Simulation summary

formula	symmetry	system	theory	remark	result
surface decomposition of C2H5* to CH3CH* + H* on the Si termination of tetragonal-phase WSi2(112)	-	-	RPBE//rev-vdW-DF2	not checked against measurements; the surface itself rearranges	ΔEr (each adsorbed species calculated separately) 0.57 eV
the transition state of the gas-phase reaction MoCl5 + SiH3NHSiH3 → Mo(N(SiH3)2)Cl4 + HCl	-	doublet path; second reactant: a molecular model of an imide bridge; surface modeled: silicon nitride	ωB97X-V	-	imaginary frequency magnitude 887 cm-1; overall charge on the first reactant's atoms by Hirshfeld (stockholder) partitioning 0.03 e; net spin population on the first reactant fragment 1.00
bare cubic TaN(100), distorted	-	surface Ta atom (bonded to 5 N, and to C of the adsorbate; 0.5 Å below the adsorbate-free surface's top heavy atom) beside reacted acetic acid (split into C2H3O (on Ta) and OH (on Ta)), coverage 0.65 per nm²	r2SCAN on r2SCAN+rVV10 geometries	the thin slab distorts; the surface is metastable, as it has a lower form; other products may be lower	Bader charge on Ta in the ground state 1.84 e; Ta Bader charge (core-hole state, incl. hole charge) 1.33 e
Al5Mo	R-3c, No. 167	complex of one Al atom on an Mo site and one Mo vacancy	PBEsol + transition-state theory with r2SCAN vibrations	the same calculation in r2SCAN missed its lab check on diffusion in compounds	log10 Dd ∥ c (defect diffusivity in cm²/s, T = 300 °C) -37.9
Si	-	Se-N pair (Se_Si–N_Si), charge 0, C3v symmetry, atom: the defect's N, with 3 Si as neighbours	r²SCAN	a nearby empty level may soften the modes too much	maximum eigenvalue of the atom's 3×3 on-site Hessian block (all other atoms frozen) 19.2 eV/Å²; second-largest eigenvalue of the single-atom Hessian (all other atoms frozen) 18.8 eV/Å²; smallest eigenvalue of the on-site force-constant matrix with all other atoms held fixed 6.18 eV/Å²
isolated Mn adatom on clean β-Si3N4(0001)	-	-	r2SCAN+rVV10	this method missed its lab check on metal adatoms; the surface is metastable, as it has a lower form	energy of adsorption from the free atom (negative for stable adsorption) -4.490 eV
the aqueous equilibrium [VO(OH)(H2O)4]²⁺ ⇌ [VO2(H2O)4]⁺ + H⁺	-	-	LC-ωPBE-D3(BJ)/SMD//B3LYP-D4 with no outer waters and a literature proton hydration energy	the same calculation in ωB97M-V/SMD missed its lab check; the method's mean absolute error on like measurements is 4.1 log units	pKa (25 °C) -9.5
c-BN	-	O incorporated on the N sublattice, net spin 1 μB at charge 0 and 0 μB at charge -1	r²SCAN	one charge is never the lowest (negative U)	configuration coordinate displacement ΔQ for the 0/-1 transition 2.01 amu^½ Å; maximum ionic displacement between the 0 and -1 charge states 0.52 Å
the reaction W(C2H4)Cl4* → WCl4* + C2H4* on W(110)	-	-	rev-vdW-DF2	this method missed its lab check	reaction barrier measured from the adsorbed reactant 0.63 eV
a-SiO2 with a surface OH coverage of 4.1 per nm²	-	reaction O-H* + Mo(NMe2)4 → O-Mo(NMe2)3* + HNMe2 (Mo(NMe2)4 = tetrakis(dimethylamido)molybdenum), 1.45 nm² cell	ωB97M-V//r2SCAN+rVV10	not checked against measurements; a structure isn't fully relaxed; one patch of a glass that a learned potential made; the slab has a lower form	reaction energy from the separated reactants to the adsorbed products -1.89 eV; desorption energy of the gaseous by-product 0.60 eV
gas-phase reaction Hf(CH3O)(MeCp)2(CH3) + cyclo[OSiH2OSiH2] → Hf(OSiH2OSiH2OCH3)(MeCp)2(CH3)	-	second reactant: a molecular model of a siloxane ring of two Si; surface modeled: silica	ωB97X-D3(BJ)	-	Hf–O distance in the product (broken bond) 4.16 Å; MBO of the broken Hf–O bond in the product 0.00; new Hf–O bond length in the product 1.99 Å; MBO of the newly formed Hf–O bond in the product 0.88; new Si–O bond length in the product 1.65 Å; MBO of the newly formed Si–O bond in the product 1.14
Ru	P6_3/mmc, No. 194	vacancy-assisted Ag migration, on Ru's site, paired with a vacancy of Ru	r²SCAN	not checked against measurements	in-plane migration barrier, (001) plane 2.32 eV; Em (3D), upper bound 2.35 eV; peak energy of the highest impurity–vacancy exchange step, measured from the most strongly bound impurity–vacancy pair 1.39 eV; Eb(solute–vacancy), with Eb > 0 for attraction 0.43 eV